First-principles data

compound	case	functional	remark	calculated band-gap energy (counting any defect levels) [eV]
HfO₂:Ba (9.38 cat%) in the monoclinic P21/c phase with compensating V_O on 4.69% of sites	stress-free, one quasi-random Hf29Ba3O61 cell	HSE06 on r2SCAN+rVV10 geometries	not checked against measurements	4.9